When a Mg–vacancy defect pair (Mg_B–V_N) in cubic boron nitride is calculated with DFT-r2SCAN (remark: v_N can rearrange into a lower defect), the Eb for Mg_B⁰ + V_N²⁺ -> (Mg_B–V_N)²⁺ (positive = bound) is 3.39 eV, the Eb for Mg_B⁻ + V_N²⁺ -> (Mg_B–V_N)⁺ (positive = bound) is 3.74 eV, the Eb for Mg_B⁻ + V_N⁺ -> (Mg_B–V_N)⁰ (positive = bound) is 3.30 eV, the Eb for Mg_B⁻ + V_N⁰ -> (Mg_B–V_N)⁻ (positive = bound) is 3.34 eV and the Eb for Mg_B⁻ + V_N⁻ -> (Mg_B–V_N)²⁻ (positive = bound) is 2.43 eV.
We ran DFT-HSE06 on a F–O defect pair (F_O–O_i) in ferroelectric orthorhombic hafnium oxide (remark: the host may rearrange around F_O–O_i(-3)) and found that its Eb for F_O⁻ + O_i²⁻ -> (F_O–O_i)³⁻ (positive = bound) is 1.12 eV.
When a vacancy–H defect pair (V_O–H_i) in rutile germanium dioxide is calculated with DFT-r2SCAN (remark: the atom fills the vacancy), the Eb for V_O⁰ + H_i⁺ -> (V_O–H_i)⁺ (positive = bound) is 1.35 eV.
When an As–As defect pair (As_Si–As_Si) in α-quartz silica is calculated with PBE0, the Eb for As_Si⁺ + As_Si⁺ -> (As_Si–As_Si)²⁺ (positive = bound) is -1.12 eV.
When a Ge–O defect pair (Ge_La–O_i) in A-type lanthanum oxide is calculated with DFT-r2SCAN (remark: the host may rearrange around O_i(+2)), the Eb for Ge_La⁺ + O_i²⁺ -> (Ge_La–O_i)³⁺ (positive = bound) is 0.12 eV.
We ran DFT-r2SCAN on a S–S defect pair (S_Si–S_Si) in diamond cubic silicon and found that its Eb for S_Si⁺ + S_Si⁺ -> (S_Si–S_Si)²⁺ (positive = bound) is 2.13 eV, its Eb for S_Si⁰ + S_Si⁺ -> (S_Si–S_Si)⁺ (positive = bound) is 2.27 eV and its Eb for S_Si⁰ + S_Si⁰ -> (S_Si–S_Si)⁰ (positive = bound) is 2.18 eV.
When a Mg–vacancy defect pair (Mg_Al–V_O) in θ-alumina is calculated with DFT-HSE06, the Eb for Mg_Al⁻ + V_O²⁺ -> (Mg_Al–V_O)⁺ (positive = bound) is 1.30 eV and the Eb for Mg_Al⁻ + V_O⁰ -> (Mg_Al–V_O)⁻ (positive = bound) is 0.39 eV.
When a Ga–Li defect pair (Ga_Zn–Li_Zn) in wurtzite zinc oxide (P63mc) is calculated with DFT-HSE06 (remark: a level of Li_Zn(0) may be missing; Li_Zn probably holds its hole too weakly here), the Eb for EF at the VBM (positive = bound) is 0.41 eV and the Eb for neutral pair from neutral constituents (positive = bound) is 2.94 eV.
When Ca on Ga's site next to Ti on Ga's site in beta-Ga2O3 (C2/m) is calculated with DFT-HSE06, the Eb for Ca_Ga⁰ + Ti_Ga⁺ -> (Ca_Ga–Ti_Ga)⁺ (positive = bound) is 0.42 eV and the Eb for Ca_Ga⁻ + Ti_Ga⁺ -> (Ca_Ga–Ti_Ga)⁰ (positive = bound) is 0.70 eV.
We ran PBE0 on a F–vacancy defect pair (F_O–V_Sn) in rutile tin dioxide (P42/mnm) (remark: the host may rearrange around F_O–v_Sn(+1); F_O–v_Sn can rearrange into a lower defect; v_Sn(0) can rearrange into a lower defect; the host may rearrange around v_Sn(0); v_Sn can rearrange into a lower defect) and found that its Eb for F_O⁺ + V_Sn⁰ -> (F_O–V_Sn)⁺ (positive = bound) is 1.47 eV.
When a F–vacancy defect pair (F_O–V_O) in C-type yttrium oxide is calculated with DFT-HSE06 (remark: F_O–v_O(-1) has rearranged away from the named sites), the Eb for F_O⁻ + V_O⁰ -> (F_O–V_O)⁻ (positive = bound) is 0.05 eV.
When a Ga–Sc defect pair (Ga_Hf–Sc_Hf) in monoclinic HZO (Pc) (an ordered alloy) is calculated with PBE0 (remark: Ga_Hf–Sc_Hf(-4) can rearrange into a lower defect; some electrons of Ga_Hf–Sc_Hf(-4) may be the host's own; the host may rearrange around Ga_Hf–Sc_Hf(-4); some electrons of Ga_Hf(-3) may be the host's own; the host may rearrange around Ga_Hf(-3)), the Eb for Ga_Hf³⁻ + Sc_Hf⁻ -> (Ga_Hf–Sc_Hf)⁴⁻ (positive = bound) is -0.33 eV.
When a vacancy of Ca next to a vacancy of Ca in CaF2 (Fm-3m) is calculated with DFT-HSE06 (remark: v_Ca–v_Ca(-4) may not be converged), the Eb for EF at midgap (positive = bound) is -2.21 eV and the Eb for EF at the CBM (positive = bound) is -2.21 eV.
When an In–In defect pair (In_Ga–In_Ga) in hexagonal gallium nitride is calculated with DFT-r2SCAN, the Eb for In_Ga⁰ + In_Ga⁰ -> (In_Ga–In_Ga)⁰ (positive = bound) is -0.06 eV.
We ran DFT-HSE06 on a B–F defect pair (B_Si–F_C) in 4H-silicon carbide and found that its Eb for EF at the VBM (positive = bound) is 2.78 eV, its Eb for EF at midgap (positive = bound) is 2.16 eV, its Eb for EF at the CBM (positive = bound) is 1.37 eV and its Eb for neutral pair from neutral constituents (positive = bound) is 4.34 eV.
We ran DFT-HSE06 on a Be–H defect pair (Be_Al–H_i) in wurtzite aluminum nitride (P63mc) and found that its Eb for Be_Al⁻ + H_i⁺ -> (Be_Al–H_i)⁰ (positive = bound) is 1.93 eV and its Eb for Be_Al⁻ + H_i⁻ -> (Be_Al–H_i)²⁻ (positive = bound) is -0.48 eV.
When Al on In's site next to Zn on In's site in bixbyite In2O3 (Ia-3) is calculated with DFT-HSE06, the Eb for EF at midgap (positive = bound) is 0.01 eV, the Eb for EF at the CBM (positive = bound) is 0.01 eV and the Eb for neutral pair from neutral constituents (positive = bound) is 0.29 eV.
We ran DFT-HSE06 on a Cl–Zn defect pair (Cl_O–Zn_Cu) in cuprite cuprous oxide (remark: Cl_O–Zn_Cu(+2) is lower with its parts further apart) and found that its Eb for EF at the VBM (positive = bound) is -0.83 eV.
When a Mg–Mg defect pair (Mg_Zr–Mg_Zr) in monoclinic zirconia is calculated with DFT-HSE06 (remark: the host may rearrange around Mg_Zr–Mg_Zr(0)), the Eb for neutral pair from neutral constituents (positive = bound) is 1.15 eV.